Computed values

Task: estimate the DFT (PBEsol) result for YAl4N5 in C2/m.
Answer: density 4.583 g cm⁻³, mean nearest-neighbor separation 2.009 Å, unit cell dimension a 9.862 Å, unit cell dimension b 2.982 Å, c 7.473 Å and cell angle beta (conventional cell) 118.4 degrees

Task: estimate the PBEsol+D3(BJ) result for a 2D sheet of ordered WS1.5Se0.5 in No. 12 (2 ML).
Answer: IP 5.43 eV

Q: What does DFT (LDA) give for the (111) antifluorite Li2Te surface (14.9-Å-thick slab) (remark: doubtful: it includes the strain energy of another functional's geometry)?
A: The surface energy is 0.35 J/m2.

Q: What does r2SCAN+rVV10 give for a sheet of β-PbO in Pbcm (2 layers)?
A: The mean nearest-neighbor separation is 2.220 Å, the out-of-plane distance between the outermost atoms is 8.670 Å and the mean interlayer d-spacing is 5.948 Å.

Task: estimate the PBE0@PBE result for magnesium sulfide (MgS) in No. 186.
Answer: calculated widest band gap in the vicinity of the Fermi level 5.200 eV and calculated E_LUMO − E_HOMO 5.200 eV

Q: What does DFT (r2SCAN) give for Zr substituting for Sc in ScGaAlInO6 in R3 (1 in 4)?
A: The unit cell dimension a is 5.195 Å, the c is 13.51 Å, the average bond length at the dopant site (6 nearest neighbors) is 2.130 Å and the volumetric strain based on volume per atom is 1.196 %.

Q: What does rev-vdW-DF2 give for 1T-HfS2 in P-3m1?
A: The atomic volume is 21.5 Å³/atom.

Q: What does optB86b-vdW give for intermetallic Ta3Nb3Fe7 in No. 160?
A: The magnetic moment per atom is 0.55 Bohr magnetons per atom.